{"formula": "CaB₂C₄", "sg": "Amm2, No. 38", "xc": "r2SCAN+rVV10", "volume [A^3/atom]": 11.3}
{"formula": "Nb₄NiGa", "sg": "P4/mcc, No. 124", "case": "(100) surface plane, spin polarization neglected", "xc": "DFT-r2SCAN", "work function φ [eV]": 4.20}
{"formula": "Sc4C3", "sg": "I-43d", "case": "(100) surface, atoms: as cut", "xc": "band alignment in G0W0 (on r2SCAN's bands)", "E_vac − E_VBM at the G0W0 level [eV]": 4.19, "EA (G0W0) [eV]": 3.19}
{"formula": "CrZrTe4", "sg": "P2/m", "case": "(001) surface", "xc": "r2SCAN+rVV10", "work function φ [eV]": 5.44}